Q: What does LAK on r²SCAN geometries give for a Zn atom (neighbours O at 1.88, 1.96 and 2.00 Å; nearest metal In at 3.02 Å; 2.09 Å from the defect) at an O vacancy (charge +1; the missing O was bonded to 1 In and 2 Zn; nearest metals Zn at 2.1 Å, Zn at 2.2 Å, In at 2.2 Å, Zn at 3.5 Å and In at 5.0 Å) in InGaZnO$_4$ (amorphous, low density, 5.24 g/cm³) (remark: not checked against measurements; a learned potential made the glass; the isotropic part lacks core polarization; this form is never the stable one in HSE06)?
A: The ⁶⁷Zn isotropic hf coupling is 18.6 MHz, the ⁶⁷Zn hyperfine coupling A$_{xx}$ (smallest-magnitude principal value) is 13.6 MHz, the principal ⁶⁷Zn hyperfine coupling constant of intermediate magnitude is 18.4 MHz and the largest-magnitude principal value of the ⁶⁷Zn hyperfine tensor is 23.8 MHz.

Q: What does r²SCAN give for a Zn atom (neighbours O at 1.92, 1.93, 1.99 and 2.08 Å; nearest metal Zn at 2.84 Å; 4.91 Å from the defect) at an O vacancy holding one H (charge 0; as H on metal; the missing O was bonded to 1 Ga and 3 Zn; nearest metals Ga at 1.8 Å, Zn at 1.9 Å, Zn at 2.4 Å, Zn at 2.7 Å and Ga at 2.9 Å) in amorphous oxide with a metal composition of In:Ga:Zn = 1:3:6 (remark: not checked against measurements; a learned potential made the glass; it may ionize in a larger cell; the isotropic part lacks core polarization; this form is never the stable one in HSE06)?
A: The ⁶⁷Zn isotropic hf coupling is 24.7 MHz, the ⁶⁷Zn hyperfine coupling A$_{xx}$ (smallest-magnitude principal value) is 23.7 MHz, the principal ⁶⁷Zn hyperfine coupling constant of intermediate magnitude is 24.1 MHz and the largest-magnitude principal value of the ⁶⁷Zn hyperfine tensor is 26.4 MHz.

Task: estimate the HSE06 on r²SCAN geometries result for a Zn atom (neighbours O at 1.99, 2.06, 2.13 and 2.19 Å; H at 1.79 Å; nearest metal Zn at 2.86 Å; 1.79 Å from the defect) at interstitial H (charge 0; as H on metal; nearest metals Zn at 1.7 Å, Zn at 1.8 Å, Zn at 2.4 Å, Zn at 2.7 Å and Zn at 3.4 Å) in amorphous Ga-Zn oxide (Ga:Zn = 1:5) (remark: a learned potential made the glass; the structure isn't a minimum in HSE06; the isotropic part lacks core polarization; this form is never the stable one in HSE06).
Answer: ⁶⁷Zn isotropic hf coupling -10.5 MHz, ⁶⁷Zn hyperfine coupling A$_{xx}$ (smallest-magnitude principal value) 0.6 MHz, principal ⁶⁷Zn hyperfine coupling constant of intermediate magnitude -14.0 MHz and largest-magnitude principal value of the ⁶⁷Zn hyperfine tensor -18.0 MHz

Task: estimate the HSE06 on r²SCAN geometries result for a Zn atom (neighbours O at 1.93, 2.03 and 2.09 Å; nearest metal Zn at 2.76 Å; 1.88 Å from the defect) with the most spin in its sphere at an O vacancy (charge +1; the missing O was bonded to 4 Zn; nearest metals Zn at 1.9 Å, Zn at 1.9 Å, Zn at 2.1 Å, Zn at 2.8 Å and Ga at 3.3 Å) in amorphous gallium zinc oxide with an atomic Ga:Zn ratio of 1:1 (remark: not checked against measurements; a learned potential made the glass; the isotropic part lacks core polarization; this form is never the stable one in HSE06).
Answer: ⁶⁷Zn isotropic hf coupling 336 MHz, ⁶⁷Zn hyperfine coupling A$_{xx}$ (smallest-magnitude principal value) 326 MHz, principal ⁶⁷Zn hyperfine coupling constant of intermediate magnitude 330 MHz and largest-magnitude principal value of the ⁶⁷Zn hyperfine tensor 353 MHz

Q: What does r²SCAN give for a Zn atom (neighbours O at 1.94, 1.95, 2.01 and 2.09 Å; nearest metal Zn at 2.85 Å; 4.9 Å from the defect) at an O vacancy (charge +1; the missing O was bonded to 1 Ga and 2 Zn; nearest metals Ga at 1.9 Å, Zn at 2.2 Å, Zn at 2.3 Å, Zn at 3.3 Å and Zn at 3.4 Å) in amorphous gallium zinc oxide with an atomic Ga:Zn ratio of 1:2 (remark: not checked against measurements; a learned potential made the glass; the isotropic part lacks core polarization; this form is never the stable one in HSE06)?
A: The ⁶⁷Zn isotropic hf coupling is 15.8 MHz, the ⁶⁷Zn hyperfine coupling A$_{xx}$ (smallest-magnitude principal value) is 14.9 MHz, the principal ⁶⁷Zn hyperfine coupling constant of intermediate magnitude is 15.3 MHz and the largest-magnitude principal value of the ⁶⁷Zn hyperfine tensor is 17.3 MHz.